DFT results

Q: What does PET-OMat-S+D3(BJ) (machine-learned potential) give for cubic CdS (F-43m, No. 216) (+3.6% [111] uniaxial strain, lateral dimensions fixed)?
A: The strain energy is 9.308 meV/atom and the uniaxial stress σ (positive in tension) is 3.215 GPa.

Q: What does r2SCAN+rVV10 give for B4 ZnO ((0001)-plane biaxial strain: -2.4%)?
A: The strain energy is 9.896 meV/atom and the average in-plane stress (σ_xx + σ_yy)/2 (tensile > 0) is -5.591 GPa.

Task: estimate the rigid-ion Morse (force field) result for cubic MgO (Fm-3m, No. 225) (-1.5% (001) biaxial strain, out-of-plane dimension fixed).
Answer: strain energy 5.710 meV/atom and average in-plane stress (σ_xx + σ_yy)/2 (tensile > 0) -6.708 GPa

Q: What does DFT (PBEsol) give for Li2O (Fm-3m) (-3% biaxial strain in the (001) plane)?
A: The strain energy is 10.75 meV/atom and the average in-plane stress (σ_xx + σ_yy)/2 (tensile > 0) is -7.568 GPa.

Task: estimate the PET-OMAD-S (machine-learned potential) result for SiSn (P63mc) (+1.5% biaxial strain in the (0001) plane).
Answer: strain energy 4.429 meV/atom and average in-plane stress (σ_xx + σ_yy)/2 (tensile > 0) 1.749 GPa

Task: estimate the PET-OMat-S (machine-learned potential) result for trigonal TiSi2C3 (P3m1, No. 156) ((0001)-plane biaxial strain: -1.5%).
Answer: strain energy 7.287 meV/atom and average in-plane stress (σ_xx + σ_yy)/2 (tensile > 0) -7.006 GPa

Task: estimate the DFT (PBEsol) result for hexagonal ZrTe (P-6m2, No. 187) (uniaxial [0001] strain of +1.2%).
Answer: strain energy 1.243 meV/atom and uniaxial stress σ (positive in tension) 1.552 GPa

Q: What does GFN1-xTB (tight binding) give for B2NP (Cm) (-0.75% uniaxial strain along [010])?
A: The strain energy is 0.858 meV/atom and the uniaxial stress σ (positive in tension) is -3.617 GPa.

Q: What does PET-OMAD-S (machine-learned potential) give for rhombohedral AlBN2 (R3m, No. 160) ((11-20)-plane biaxial strain: -1%)?
A: The strain energy is 2.874 meV/atom and the average in-plane stress (σ_xx + σ_yy)/2 (tensile > 0) is -5.646 GPa.

Task: estimate the MACE-MPA-0 (machine-learned potential) result for hexagonal HfB2 (+4.5% [1-100]/[11-20] shear strain).
Answer: strain energy 14.83 meV/atom and shearing stress (τ) 10.57 GPa

Task: estimate the PET-OMAD-S (machine-learned potential) result for tetragonal CaC2 (I4/mmm, No. 139) (+2.4% (100) biaxial strain, out-of-plane dimension fixed).
Answer: strain energy 9.911 meV/atom and average in-plane stress (σ_xx + σ_yy)/2 (tensile > 0) 4.001 GPa

Task: estimate the rigid-ion Morse (force field) result for Mg3ZnO4 (Pm-3m) (-2% biaxial strain in the (001) plane).
Answer: strain energy 8.499 meV/atom and average in-plane stress (σ_xx + σ_yy)/2 (tensile > 0) -7.623 GPa

Task: estimate the PET-OMAD-S (machine-learned potential) result for ZnTe (F-43m) (+0.5% biaxial strain in the (001) plane).
Answer: strain energy 0.265 meV/atom and average in-plane stress (σ_xx + σ_yy)/2 (tensile > 0) 0.307 GPa

Task: estimate the PET-MAD-S 1.6 (machine-learned potential) result for rock-salt BaSe (-1.5% [110] uniaxial strain, lateral dimensions fixed).
Answer: strain energy 1.822 meV/atom and uniaxial stress σ (positive in tension) -1.088 GPa

Q: What does DFT (PBEsol) give for KLaS2 (R-3m) (+4.5% biaxial strain in the (0001) plane, other dimensions held)?
A: The strain energy is 35.74 meV/atom and the average in-plane stress (σ_xx + σ_yy)/2 (tensile > 0) is 4.212 GPa.

Q: What does MACE-MPA-0 (machine-learned potential) give for Pt2Al3 (P-3m1) (+3% biaxial strain in the (0001) plane)?
A: The strain energy is 22.12 meV/atom and the average in-plane stress (σ_xx + σ_yy)/2 (tensile > 0) is 7.087 GPa.

Q: What does AM05 give for zinc-blende ZnSe (F-43m, No. 216) ((001)-plane biaxial strain: +1%)?
A: The strain energy is 1.007 meV/atom and the average in-plane stress (σ_xx + σ_yy)/2 (tensile > 0) is 0.673 GPa.

Q: What does DFT (PBEsol) give for Ba2CuO2Cl (R-3m) (+1% uniaxial strain along [0001])?
A: The strain energy is 0.283 meV/atom and the uniaxial stress σ (positive in tension) is 0.471 GPa.

Q: What does PET-OMat-S (machine-learned potential) give for zinc-blende AlAs (F-43m, No. 216) (+1% [111] uniaxial strain, lateral dimensions fixed)?
A: The strain energy is 1.005 meV/atom and the uniaxial stress σ (positive in tension) is 1.346 GPa.

Q: What does DFT (PBEsol) give for NaCl-type NaBr (+2% [001] uniaxial strain, lateral dimensions fixed)?
A: The strain energy is 0.814 meV/atom and the uniaxial stress σ (positive in tension) is 0.831 GPa.

Q: What does MACE-MPA-0 (machine-learned potential) give for tetragonal BaCu2Se2 (I4/mmm, No. 139) (-1.5% (001) biaxial strain, out-of-plane dimension fixed)?
A: The strain energy is 3.515 meV/atom and the average in-plane stress (σ_xx + σ_yy)/2 (tensile > 0) is -1.753 GPa.

Q: What does DFT (PBEsol) give for trigonal SrMg2Sb2 (P-3m1, No. 164) ((0001)-plane biaxial strain: -1%)?
A: The strain energy is 1.749 meV/atom and the average in-plane stress (σ_xx + σ_yy)/2 (tensile > 0) is -0.943 GPa.

Q: What does PET-OMAD-S (machine-learned potential) give for K2PdC2 (P-3m1) (+1.5% uniaxial strain along [0001])?
A: The strain energy is 4.076 meV/atom and the uniaxial stress σ (positive in tension) is 3.625 GPa.

Task: estimate the PET-OMat-S (machine-learned potential) result for α-rhombohedral B ((0001)-plane biaxial strain: -3%).
Answer: strain energy 23.19 meV/atom and average in-plane stress (σ_xx + σ_yy)/2 (tensile > 0) -18.14 GPa